Crystal	Space group	Case	Method	Remark	Result
alpha-quartz silicon(IV) oxide	P3$_{2}$21	C$_{Si}$–Cu$_{i}$ complex	PBE0	the host may rearrange around C_Si–Cu_i(-1); C_Si–Cu_i can rearrange into a lower defect; the host may rearrange around Cu_i(-1)	binding energy (positive if they attract) (C_Si(0) + Cu_i(-1) → C_Si–Cu_i(-1)) 1.85 eV
Mg$_{0.938}$Ni$_{0.062}$S	Fm$\bar{3}$m	configurationally random alloy	DFT (r2SCAN)	-	formation energy -1.59 eV/atom
Ca$_{2}$CuFeO$_{3}$S	P4/nmm	neutral v$_{O}$ defect, 4f site (0.75, 0.25, 0.29), under O-rich conditions	DFT (r2SCAN)	-	unrelaxed formation energy 4.98 eV; change of net moment 0.0 μB
LaAs2	P21/c	As vacancy, site 4e at 0.46 0.15 0.67	DD-RSH-CAM	further charges may be stable	transition level above valence band (+1/0) 0.24 eV; transition level below conduction band (+1/0) 0.01 eV
skutterudite cobalt triarsenide	Im$\bar{3}$	C$_{As}$ defect	hybrid DFT (HSE06)	-	transition level above valence band (0/-1) 0.00 eV; transition level below conduction band (0/-1) 0.61 eV
In$_{6}$Se$_{7}$	P2$_{1}$/m	S$_{Se}$ defect, 2e position (0.16, 0.25, 0.49), grown under conditions most conducive to this defect	r2SCAN+rVV10 with HSE06 band edges	-	formation energy with Fermi level in mid gap 0.08 eV
HfZrO4	Pc	F on O's site next to Si on Hf's site, an ordered alloy	DFT (r2SCAN)	some electrons of F_O–Si_Hf(-3) may be the host's own; some electrons of F_O–Si_Hf(-5) may be the host's own; F_O–Si_Hf(-5) may not be converged	transition level above valence band (-3/-5) 4.70 eV
Sr3ZnPdO6	R-3c	interstitial O	r2SCAN with HSE06 band edges	-	transition level above valence band (+1/0) 0.94 eV; transition level below conduction band (+1/0) 2.89 eV; transition level above valence band (0/-1) 2.63 eV; transition level below conduction band (0/-1) 1.20 eV; transition level above valence band (-1/-2) 2.72 eV; transition level below conduction band (-1/-2) 1.10 eV
CrPSe$_{3}$S(111)	C2/m	Se termination above CrS, from the bulk band edges	r2SCAN+rVV10	-	ionization potential 5.54 eV
CdIn4As4S	R3m	Li on Cd's site	r2SCAN+rVV10 with HSE06 band edges	-	transition level above valence band (0/-1) 0.04 eV; transition level below conduction band (0/-1) 0.44 eV
beta-SnSe	Cmcm	F on Se's site	DD-RSH-CAM	By its imaginary polar vibration the perfect crystal would distort at 0 K, and these numbers are for the undistorted form	transition level above valence band (+1/0) 0.33 eV; transition level below conduction band (+1/0) 0.00 eV
sodium ferrate(IV)	P$\bar{1}$	(1$\bar{1}$2) surface, O (out of Na$_{4}$O$_{4}$) termination above Na (out of Na$_{2}$FeO$_{2}$), NaFeO$_{2}$ (out of Na$_{2}$FeO$_{2}$), Na$_{4}$O$_{3}$ (out of Na$_{4}$O$_{4}$) and Na$_{2}$FeO$_{2}$, from the bulk band edges	r2SCAN+U	-	electron affinity 3.39 eV
Sr$_{4}$As$_{2}$Te(100)	Fd$\bar{3}$m	a half-occupied layer of Te termination above 2 Sr, from the bulk band edges	hybrid DFT (HSE06)	-	electron affinity 2.29 eV
MgInAlF$_{6}$(0001)	P312	a half-occupied layer of In termination above 3 F, from the bulk band edges	DFT (r2SCAN)	-	ionization potential 6.25 eV
Ge4SeS3	P-1	(001) surface, ending in 2 Ge over SeS, from the bulk band edges	r2SCAN+rVV10	-	electron affinity 3.69 eV
Ba$_{2}$SrO$_{3}$	Immm	Cr$_{Sr}$ defect	r2SCAN with HSE06 band edges	-	emission width at 300 K (electron capture at charge +3) 0.75 eV
ordered In$_{0.75}$Al$_{0.25}$Sb	I$\bar{4}$2m	v$_{Al}$ defect, at the allowed chemical potentials that minimize its formation energy	r2SCAN+rVV10 with HSE06 band edges	-	formation energy with Fermi level in mid gap 1.98 eV
LaTmO3	Pnma	La vacancy	r2SCAN with HSE06 band edges	-	unpaired electrons (charge +3) 0.00; unpaired electrons (charge +1) 0.00; unpaired electrons (charge -1) 0.00; unpaired electrons (charge -2) 1; unpaired electrons (charge -3) 0.00
BaZnP2O7	P-1	(010) surface, ending in O over O and O, from the bulk band edges	DFT (r2SCAN)	-	ionization potential 7.48 eV
CaY2O4	Cmcm	Ca on Y's site	r2SCAN with HSE06 band edges	further charges may be stable	zero phonon line (electron capture at charge 0) 3.75 eV; relaxation energy (electron capture at charge 0) 1.18 eV; mean phonon energy (electron capture at charge 0) 51 meV; lower bound on the Huang Rhys factor (electron capture at charge 0) 23.1; classical barrier to nonradiative capture (electron capture at charge 0) 1.40 eV; emission peak if radiative (electron capture at charge 0) 2.57 eV
Sr2TbAlSe5	Cmc21	Co on Al's site	r2SCAN+rVV10 with HSE06 band edges	-	unpaired electrons (charge 0) 4; unpaired electrons (charge -1) 3; unpaired electrons (charge -2) 2
kyawthuite (BiSbO4)	C2/c	Sb on Bi's site	DD-RSH-CAM	-	transition level above valence band (+2/+1) 0.13 eV; transition level below conduction band (+2/+1) 4.93 eV; transition level above valence band (+1/0) 1.24 eV; transition level below conduction band (+1/0) 3.82 eV
CaScO(AsO4)	C2/c	(110) surface, ending in O over CaOAs, from the bulk band edges	DFT (r2SCAN)	-	ionization potential 7.23 eV
zinc tungsten oxide(110)	P2/c	O termination above O	DFT (r2SCAN)	-	outer atoms move out from slab middle (O) 0.14 Å
Y6Pt13Ga4	Im-3m	(100) surface, ending in Y4Pt5 over 4 Pt	DFT (r2SCAN)	-	work function 3.61 eV
Sr$_{3}$P$_{6}$O$_{6}$N$_{8}$	P$\bar{3}$	O$_{i}$ defect, at the chemical potentials of the host's decomposition phases	r2SCAN with HSE06 band edges	-	formation energy with Fermi level in mid gap 1.90 eV
Li$_{2}$TaNbO$_{6}$	R3	Li$_{Nb}$ defect	hybrid DFT (HSE06)	-	transition level above valence band (+1/0) 1.65 eV; transition level below conduction band (+1/0) 3.50 eV; transition level above valence band (0/-4) 2.07 eV; transition level below conduction band (0/-4) 3.08 eV
zirconium(IV) silicate	I4$_{1}$/amd	F$_{O}$–P$_{Si}$ complex	hybrid DFT (HSE06)	-	metastable transition level above valence band (-2/-3) 6.35 eV; metastable transition level below conduction band (-2/-3) 0.11 eV
Sr$_{2}$CaWO$_{6}$	I4/m	La$_{Ca}$ defect	r2SCAN with HSE06 band edges	further charges may be stable; The perfect crystal gains by a distortion that a defect or a carrier set off in another calculation, so it is probably unstable at 0 K, and these numbers are for the undistorted form	unpaired electrons (charge +2) 1; unpaired electrons (charge +1) 0.00; unpaired electrons (charge 0) 1
lanthanum orthochromite(121)	Pnma	4 O termination above O	r2SCAN+U	-	moment within spheres of topmost atoms (Cr) 2.27 μB
zinc hexathiohypodiphosphate	C2/m	v$_{S}$ defect, lattice site 8j, frac. coords. 0.25 0.33 0.25, grown under conditions where the defect forms most readily	r2SCAN+rVV10 with HSE06 band edges	further charges may be stable	formation energy with Fermi level at valence band top (charge 0) 0.72 eV
mullite-type Al$_{5}$O$_{6}$(BO$_{3}$)	-	(110) surface, B termination above O	DFT (r2SCAN)	-	surface energy 1.98 J/m2